According to PBE+U, B4 Eu1 Fe4 (space group P4₂/n, #86) has an E_f of -0.32 eV per atom.
At the DFT (PBEsol) level, CeZrNi4 (space group F-43m) (-3% biaxial strain in the (001) plane) shows a volume per atom of 13.8 Å^3/atom.
According to HSE06@PBE, N8 Si3 Zr3 (space group P6̄, #174) has a calculated E_gap of 3.29 eV.
At the optB88-vdW level, Hf2Ta3N5 (space group R-3m) (on the lattice of Hf2W3N5) shows a calculated E_gap of 0.00 eV.
At the HSE06@PBE level, LuAlO3 (space group C2/m) shows a calculated lowest direct bandgap of 6.056 eV.
At the DFT (r2SCAN) level, MoZn3 (space group Pm-3m) (remark: doubtful) shows an average Fermi velocity of 5.145 10⁵ m/s.
At the EAM (force field) level, Ag1 Au3 Pd4 (space group C2/m, #12) (remark: without LO-TO splitting) shows an ω_max(Γ) of 179 cm^-1.
At the HSEsol level, ordered Ge₀.₇₅Si₀.₂₅ (space group P6̄m2, #187) ([0001] axis strained uniaxially by -3%) shows a calculated lowest direct bandgap of 0.502 eV.
According to DFT (PBEsol), zinc silicon nitride (space group R3m, #160) (+1.5% isotropic strain within the (101̄0) plane) has a length of lattice vector c of 15.71 angstrom, a density of 4.726 g/cm³, an average nearest-neighbor distance ⟨dNN⟩ of 1.785 angstrom, a minimum first-shell distance around N of 1.665 angstrom, a first-shell N bond distance (max.) of 2.128 angstrom and a lattice strain perpendicular to the (101̄0) planes of -1.039 %.
According to DFT (r2SCAN), ordered Hg₀.₅Zn₀.₅S (space group Cm, #8) ([010] axis strained uniaxially by -1.5%) has an a of 14.83 angstrom, a b-axis length of 3.908 angstrom, a length of lattice vector c of 9.669 angstrom, a density of 6.084 g/cm³, an average nearest-neighbor distance ⟨dNN⟩ of 2.409 angstrom and a minimum first-shell distance around Hg of 2.511 angstrom.
At the DFT (PBE) level, C2 Ge2 Hf1 Si3 (space group P3m1, #156) shows a volume per atom of 15.2 Å^3/atom.
According to PW91, Li1 Ru3 Si2 (space group P6/mmm, #191) has a density of states within about 0.2 eV of the Fermi energy of 1.055 states/eV per atom, an electron spin polarization in an energy window around EF of 4.04 % and a maximum local spin moment of 0.279 Bohr magnetons.